First-principles data

rhombohedral graphite (C) in R-3m, Li substituting for C, 1 in 50 | LDA (remark: doubtful: the moment doesn't fit the electron count, so bands are partly filled on this k-mesh) | net μ_spin per cell: 1.474 Bohr magnetons | maximum site-projected spin moment: 0.244 Bohr magnetons
indium monoarsenide, substitutional W on the In site (WIn), 1 of 16 replaced | BLYP (remark: doubtful) | net μ_spin per cell: 1.074 Bohr magnetons | maximum site-projected spin moment: 0.713 Bohr magnetons
TiSn3S8 in P-3m1, Sb substituting for S (site 3 of 4), 1 in 24 | r2SCAN (remark: doubtful: the moment doesn't fit the electron count, so bands are partly filled on this k-mesh) | net μ_spin per cell: 0.750 Bohr magnetons | maximum site-projected spin moment: 0.155 Bohr magnetons
rock-salt cadmium(II) sulfide, substitutional Gd on the Cd site (GdCd), 1 of 16 replaced | HSE06 (remark: doubtful) | net μ_spin per cell: 7 Bohr magnetons | maximum site-projected spin moment: 6.860 Bohr magnetons
aluminium arsenide, substitutional Pb on the Al site (PbAl), 1 of 27 replaced | PBEsol (remark: doubtful) | net μ_spin per cell: 0.241 Bohr magnetons | maximum site-projected spin moment: 0.024 Bohr magnetons
NiAsO₂ in P1, neutral missing O atom (VO) (site 1 of 4), 32-atom supercell | r2SCAN (remark: not the ground state) | net μ_spin per cell: 8.006 Bohr magnetons | maximum site-projected spin moment: 1.615 Bohr magnetons
rhombohedral BiFeO3 in R3c, Lu substituting for Bi, 1 in 8 | MS-PBEl | net μ_spin per cell: 0.001 Bohr magnetons | maximum site-projected spin moment: 3.924 Bohr magnetons
Al₅P₂Sb₃ in R3m, neutral missing Sb atom (VSb) (site 1 of 3), 70-atom supercell | HSE06 (remark: doubtful) | net μ_spin per cell: 1 Bohr magnetons